Computed values

gas-phase ligand exchange TiH2CpCl + SiH4 → TiH3Cp + SiH3Cl by collision-limit rate theory on r2SCAN-D4//ωB97X-D3(BJ) (remark: not checked against measurements; no saddle was found, and the real rate may be far lower; one step's saddle wasn't found in DFT) -> log10 of an upper bound on the rate constant in cm³ molecule⁻¹ s⁻¹ (100 °C, high-pressure limit) -27.7, log10 of an upper bound on the rate constant in cm³ molecule⁻¹ s⁻¹ (200 °C, high-pressure limit) -23.5, log10 of an upper bound on the rate constant in cm³ molecule⁻¹ s⁻¹ (300 °C, high-pressure limit) -20.8, log10 of an upper bound on the rate constant in cm³ molecule⁻¹ s⁻¹ (400 °C, high-pressure limit) -18.8